DFT results

With B2GP-PLYP-D3(BJ)//ωB97X-D3(BJ), we obtain for the loss of CH₂F from CHF₂CF₂CH₂F to give CHF₂CF₂ in the gas phase (parent molecule: 1,1,2,2,3-pentafluoropropane) (remark: not checked against measurements) a bond dissociation energy at 0 K of 3.93 eV.
Calculations on an O atom (bonded to 3 In and 1 Zn; 3.52 Å from the defect) at an O vacancy (charge +2; the missing O was bonded to 4 In; nearest metals In at 2.1 Å, In at 2.3 Å, In at 2.6 Å, In at 2.7 Å and Zn at 3.0 Å) in amorphous In-Zn oxide (In:Zn = 1:1) with r2SCAN (remark: such values missed their lab check; a learned potential made the glass; includes a lasting rearrangement of the glass) yield a ¹⁷O quadrupole coupling C_Q (eQV_zz/h) of -2.40 MHz and a η (EFG) of 0.18.
Calculations on an O atom (bonded to 2 Si at 1.60 Å with an angle of 162°; 3.2 Å from the defect's centre; 2.2 Å into the amorphous SiO2 from the interface) at a Si dangling bond (backed by three Si) with added F (charge 0; 0.1 Å into the Si from the interface) in a stack of SiO2 on Si(001) (model 3) with r²SCAN ΔSCF on HSE06 geometries (remark: atoms' shifts narrowly missed their lab check; one small model of the interface) yield an oxygen 1s binding energy minus its average over the interior of the amorphous SiO₂ lacking the defect of -0.18 eV.
With r²SCAN+rVV10, we obtain for a free-standing (111) film of 8 cation layers cut from rhombohedral (R3) HfO2 (indexed on a 5.1 × 5.1 × 5.1 Å cell, bare, faces named by its polarization as cut) (remark: not checked against measurements; the film left that phase as it relaxed, and what it became depends on the search) a mean Bader charge of the cations in cation layer 7 from the face the polarization points toward of 2.66 e and a mean Bader charge of the cations in cation layer 8 from the face the polarization points toward of 2.64 e.
Calculations on a Ga atom (bonded to 4 O; 3.32 Å from the defect) at interstitial H (charge +1; as a hydroxyl; nearest metals Zn at 2.3 Å, In at 2.7 Å, In at 2.7 Å, In at 2.8 Å and Zn at 3.0 Å) in a-InGaZnO₄ (cooling rate 3 K/ps) with r2SCAN (remark: not checked against measurements; a learned potential made the glass; without the cell's charged background, about 0.2 eV higher per unit of positive charge; with the core hole its sign may differ) yield an initial-state gallium 1s core-electron binding energy minus its mean value in the film without defects of 0.42 eV and an initial-state ΔBE(Ga 1s) vs. the same atom without the defect of 0.01 eV.
With r²SCAN ΔSCF on r²SCAN+rVV10 geometries, we obtain for a surface Ru atom (bonded to 6 Al and 4 Ru, and to C of the adsorbate; 0.1 Å above the adsorbate-free surface's top heavy atom) beside intact adsorbed CO on clean RuAl(110) slab (coverage 1.00 per nm²) (remark: its lab check passed, but had no case like this) a ruthenium 3d5/2 core-electron binding energy shift (ΔCEBE) from the same level in the substrate of 0.59 eV, a Ru 3d5/2 core-level shift excluding final-state screening, relative to the same line of the substrate of 0.47 eV and a Ru 3d5/2 core-level shift from the substrate line (final-state part only) of 0.12 eV.
Calculations on erbium replacing aluminum (ErAl) in α-aluminum(III) oxide with r2SCAN yield a Bader charge on Er for defect charge state q = 0 of 2.14 e.
Calculations on the gas-phase dissociation GaH3(PMe3) → GaH2(PMe3) + H with CCSD(T)//ωB97X-D3(BJ) (remark: not checked against measurements) yield a bond dissociation energy at 0 K of 3.45 eV.
With r²SCAN+rVV10, we obtain for the 4-cation-layer unsupported (101) slab of anatase TiO₂ (space group I41/amd) (2×1 cell, with 5 H2O taken up on each face per 39 Å² cell) (remark: not checked against measurements) a tensile (+) or compressive (−) surface stress along the cell's 7.55 Å axis of 0.85 N/m, a surface stress in the in-plane direction orthogonal to the 7.55 Å edge of the surface cell (positive values tensile) of 0.33 N/m and a magnitude of the surface shear stress along the 7.55 Å cell edge of 0.36 N/m.
With ωB97M-V/SMD//B3LYP-D4, we obtain for the transition state in the aqueous cleavage of the Zn-O bond of Zn(OH)(H2O)2-OZn(OH)(H2O)2 (a cluster model of an oxide of In, Ga, Zn or Sn, such as IGZO or ITO) by acid hydrolysis with H3O⁺ (3 further explicit waters, etchant at 1 mol/L, hydrolysis; at this point: Zn-O breaks) an IAO charge on the central Zn atom of 1.55 e and an IAO charge on the leaving O of -1.09 e.
Calculations on the reaction TiCpCl2* → TiCl2* + (Cp)* on N/Ti-terminated TiN(100) with RPBE//rev-vdW-DF2 (remark: this method puts whole depositions too far uphill) yield a reaction energy at infinite separation of the adsorbed species of 1.12 eV.
With r2SCAN, we obtain for arsenic replacing oxygen (AsO) in beta-gallium sesquioxide in C2/m (charge -1, on the O site with 3 Ga at 1.84 to 1.94 Å) a Bader effective charge of an individual Ga atom at a distance of 2.2 Å from the defect center of 1.57 e, an average net Bader charge of 2 gallium atoms at a distance of 2.3 Å from the defect centre of 1.71 e, an average net Bader charge of 2 gallium atoms at a distance of 2.7 Å from the defect centre of 1.87 e, an average net Bader charge of 3 oxygen atoms at a distance of 2.8 Å from the defect centre of -1.30 e, a Bader effective charge of an individual O atom at a distance of 2.9 Å from the defect center of -1.31 e and a Bader effective charge of an individual O atom at a distance of 3.0 Å from the defect center of -1.31 e.
Calculations on the reaction Ru(cymene)(chd)(g) + 21 CH3OH(g) → Ru(s) + 21 HCHO(g) + 16 CH4(g) (chd: 1,3-cyclohexadiene, cymene: p-cymene) with ωB97M-V with measured sublimation enthalpies (remark: this method missed its lab check) yield a change in enthalpy on reaction, ΔH, at 298 K of 6.28 eV.
With HSE06-D3(BJ) on r²SCAN+rVV10 geometries, we obtain for one He atom on free-standing pristine monolayer 1T-HfS2 (remark: r2SCAN+rVV10 missed its lab check on the few such cases measured) an energy of the physisorbed state relative to the separated adsorbate and surface of -0.022 eV.
With r2SCAN, we obtain for w-AlN:Sc with Sc at 27.1% of cation sites (stress-free, one quasi-random Al35Sc13N48 cell, uniform polarization reversal through the layered hexagonal structure) a spontaneous polarization Ps (half the switched charge along c) of 116.5 μC/cm².
Calculations on the gas-phase dissociative ionization e⁻ + InH(OEt) → InH + OEt⁺ (rearranged) + 2 e⁻ with ωB97M-V//ωB97X-D3(BJ) (remark: not checked against measurements) yield an Eth (thermochemical, 0 K) of 8.03 eV.
Calculations on w-AlN:Nd with Nd at 25% of cation sites (stress-free, one quasi-random Al36Nd12N48 cell) with HSE06 (remark: the same calculation in r2SCAN+rVV10 missed its lab check) yield an electromechanical coupling coefficient k_t² of 6.0 %.
Calculations on the reaction Ge2H6(g) → Ge2H5* + H* (dissociative adsorption) at two neighbouring top atoms (bare Si and bare Si) on H-terminated Si(111) except at the reaction site (1.15 nm² cell) with r²SCAN+rVV10 (remark: not checked against measurements) yield a binding energy before reaction (negative if bound) of -0.36 eV and an E(product) − E(separated reactants) of -2.75 eV.
With optB88-vdW//rev-vdW-DF2, we obtain for HN(CH₃)₂(ads) on Ni(111) (remark: the same calculation in rev-vdW-DF2 missed its lab check on binding energies) a harmonic Gibbs free energy of adsorption at 10 Pa and 200 °C of 0.05 eV, a harmonic Gibbs free energy of adsorption at 10 Pa and 300 °C of 0.30 eV and a harmonic Gibbs free energy of adsorption at 10 Pa and 400 °C of 0.56 eV.
With HISS, we obtain for substitutional N on the O site near the a-SiO₂/a-InGaZnO₄ interface, model 2 (6.4 Å into the amorphous InGaZnO4 from interface 1) (remark: one site in one model; includes a wider rearrangement of the stack; an unsure charge correction; the same calculation in HSE06 missed its lab check) a +4/-1 trap level above the valence band edge of amorphous InGaZnO₄ of 2.19 eV.
With r2SCAN, we obtain for an O atom (bonded to 3 In and 1 Zn; 3.52 Å from the defect) at an O vacancy (charge +2; the missing O was bonded to 3 In and 1 Zn; nearest metals Zn at 2.1 Å, In at 2.2 Å, In at 2.3 Å, In at 2.3 Å and Ga at 3.4 Å) in a-InGaZnO (In:Ga:Zn = 10:1:1) (remark: not checked against measurements; a learned potential made the glass; without the cell's charged background, about 0.2 eV higher per unit of positive charge; with the core hole its sign may differ) an initial-state oxygen 1s core-electron binding energy minus its mean value in the film without defects of 0.11 eV and an initial-state ΔBE(O 1s) vs. the same atom without the defect of -0.06 eV.
With transition-state theory on optB88-vdW//r²SCAN+rVV10, we obtain for the reaction Ru(tmm)(CO)3 → Ru(tmm)(CO)2* + CO* (Ru(tmm)(CO)3 = tricarbonyl(trimethylenemethane)ruthenium) at a full inhibitor layer of aniline (bound by aniline → aniline*; 1.8 per nm²), less one molecule per cell, on bare Pt(111) surface (1.67 nm² cell, gas at 10 Pa) (remark: not checked against measurements; the product can fall back, so it assumes a further step that takes 1 s; with estimated vibrations) a log10 of the net rate per site in s⁻¹ at 150 °C, for this reaction in the absence of competing ones of 2.1, a log10 of the net rate per site in s⁻¹ at 250 °C, for this reaction in the absence of competing ones of 2.0 and a log10 of the net rate per site in s⁻¹ at 350 °C, for this reaction in the absence of competing ones of 1.9.
Calculations on the removal of one iodine atom from an isolated SiFClI₂ molecule to leave SiFClI with r²SCAN-D4//ωB97X-D3(BJ) (remark: not checked against measurements) yield a bond dissociation energy at 0 K of 2.97 eV.
Calculations on tetragonal (P42/nmc) Hf0.5Zr0.5O2 with Si on 9.38% of the cation sites (stress-free, one quasi-random Zr15Hf14Si3O64 cell) with r²SCAN+rVV10 (remark: the tetragonal cell is distorted, and is tetragonal only on average; the cell is held, and may deform if free) yield a Z*(Si), mean of 3.93 e, a Z*(Hf), mean of 5.25 e, a Z*(Zr), mean of 5.34 e and a Z*(O), mean of -2.58 e.
With transition-state theory on HSE06-D3(BJ)//r²SCAN+rVV10, we obtain for the reaction Ru(CO)3(tmm·H)* + H2 → RuH(CO)3* + tmm·H2 on amorphous SiO₂ (4.1 OH per nm²) with Ru(tmm)(CO)₃ chemisorbed as O-Ru(CO)₃(tmm·H)* via H transfer from O-H* to the tmm ligand (1.45 nm² cell, gas at 10 Pa) (remark: not checked against measurements; one patch of a glass that a learned potential made; the slab has a lower form) a log10 of the net rate per site in s⁻¹ at 150 °C, for this reaction in the absence of competing ones of -8.6, a log10 of the net rate per site in s⁻¹ at 250 °C, for this reaction in the absence of competing ones of -6.3, a log10 of the net rate per site in s⁻¹ at 350 °C, for this reaction in the absence of competing ones of -4.7 and a log10 of the net rate per site in s⁻¹ at 450 °C, for this reaction in the absence of competing ones of -3.5.
With HSE06 (relaxed in HSE06), we obtain for N on O's site in amorphous Ga-Zn oxide (Ga:Zn = 5:1) (at an O site originally bonded to Ga at 1.87 Å, Ga at 1.93 Å, Ga at 1.95 Å) (remark: a learned potential made the glass; not checked against measurements, and a related check on crystals missed; one site in one model) an E_CBM - E(0/+) of 1.41 eV, an E_CBM - E(-/0) of 1.44 eV, an E(-/+) - E_VBM of 1.97 eV, an E(0/+) - E_VBM of 1.99 eV and an E(-/0) - E_VBM of 1.96 eV.
Calculations on w-AlN:In with In at 8.33% of cation sites ((0001) film at +2% biaxial strain, one quasi-random Al44In4N48 cell, single domain) with PBEsol (remark: not checked against measurements) yield an elastic stiffness coefficient c11 (Voigt notation) of 326 GPa, an elastic stiffness coefficient c12 (Voigt notation) of 107 GPa, an elastic stiffness coefficient c13 (Voigt notation) of 103 GPa, an elastic stiffness coefficient c33 (Voigt notation) of 291 GPa and an elastic stiffness coefficient c44 (Voigt notation) of 109 GPa.
With r²SCAN+rVV10, we obtain for the reaction Si-O + NH3 → Si-NH2 + H-O of one molecule with one Si-O bond in amorphous SiOCN with 11 at.% H (Si₄₀O₄₀N₁₈C₁₀H₁₄ model) (at one 1.68 Å bond picked for a low transition state, with the attacked Si bonded to 2 O, 1 N and 1 C, and the leaving O to 2 Si at an angle of 153° to the bond) (remark: the glass is a bond-switching model) a change in zero-point energy on reaction (from the free molecule and the empty glass) of 0.09 eV.
Calculations on trichloro(cyclopentadienyl)hafnium adsorbed on a full inhibitor layer of acetylacetone (enol) (bound by Hacac → C5H7O2* + ½ H2; 2.7 per nm²) on bare Cu(111) surface (1.48 nm² cell, gas at 10 Pa) with transition-state theory on optB88-vdW//r²SCAN+rVV10 (remark: not checked against measurements; it binds more strongly between the inhibitors; rates may be too high at low temperature; the inhibitors move aside, over an unknown barrier; with estimated vibrations) yield a log10 θ_mol,eq (fractional, non-reactive) at 250 °C of -6.9.
With DD-PBE0, we obtain for H interstitial in amorphous In-Ga-Zn-O (In:Ga:Zn = 3:1:2) (remark: a learned potential made the glass; not checked against measurements; only 8 of 28 sites gave a value; in r2SCAN it would probably ionise first at some sites; a larger cell would probably lower r2SCAN's barrier at most sites) a std. dev. over sites of the lowest single-hop barrier, H from metal to hydroxyl, charge -1 of 0.45 eV.
Calculations on the gas-phase abstraction Pt(MeCp)(CH3)3 + CH3 → Pt(MeCp)(CH2)(CH3)2 + CH4 with PW6B95-D3(BJ)//ωB97X-D3(BJ) (remark: the same calculation in ωB97M-V missed its lab check on activation energies) yield an enthalpy of the doublet transition state relative to the separated reactants at 298 K of 34.2 kJ/mol.
Calculations on the gas-phase dissociative electron attachment e⁻ + C6F5 → C6F4 (SMILES Fc1c#cc(F)c(F)c1F) + F⁻ (parent molecule: pentafluorophenyl radical) with B2GP-PLYP-D3(BJ)//ωB97X-D3(BJ) (remark: not checked against measurements) yield an Eth (thermochemical, 0 K) of 0.36 eV.